DFT results

compound; space group; method; remark; DOS spin polarization near EF [%]
Ba2RuNbO6; P4/mmm; r2SCAN meta-GGA; doubtful; -72.83